{"formula": "B in Si(001) at −2% strain under I at Δμ = −0.12 eV", "xc": "r2SCAN", "surface energy [J/m²]": 0.481, "distance to a phase boundary [eV]": 0.81, "segregation energy [eV]": 0.101}
{"formula": "As incorporated in Ge(001) at ε = +1% under Sb exposure with Δμ(Sb) = −0.05 eV", "xc": "r2SCAN", "surface energy [J/m²]": 0.283, "mean surface stress [N/m]": 0.268, "distance to a phase boundary [eV]": 0.78, "segregation energy [eV]": -0.702}
{"formula": "Ge in Si(001) at −2% strain under Cl at Δμ = −0.34 eV", "xc": "r2SCAN", "surface energy [J/m²]": 0.754, "clearing potential [eV]": -0.967, "distance to a phase boundary [eV]": 0.63, "segregation energy [eV]": -0.0321}